Simulation summary

r2SCAN+rVV10//rev-vdW-DF2 run on Ru(PhEt)(chd) adsorbed on Ru(10-15) precovered with 5.9 NH per nm², 1.69 nm² cell, PhEt: ethylbenzene, chd: 1,3-cyclohexadiene (remark: the same calculation in rev-vdW-DF2 missed its lab check on clean surfaces; a bond is so stretched that an adsorbate may be little more than its pieces; the layer rearranges into a higher form than its reference, and a lower one may exist; an adsorbate's ring lies on the surface, and has nearly left its metal; it may split as it lands; the search may have missed a lower arrangement of the layer) finished: adsorption energy ΔE_ads (exothermic negative) = -3.41 eV
PBEsol run on interstitial O atom at the boundary between fcc Ir grains meeting on (1 -4 1)/(-11 -4 5), asymmetric Σ27, 35.4°, number 16 of 123 candidate sites, most stable first, ranked by a machine-learned force field, solute areal density 1.06 nm⁻² (remark: not checked against measurements; the solute changed the boundary's structure) finished: energy of segregation from the most favorable bulk Ir site (negative for exothermic segregation) = -1.74 eV